Simulation summary

formula & symmetry & theory & average volume per atom [Å³ per atom] \\
\hline
Ti4CuInC2 & P-6m2 & LDA & 13 \\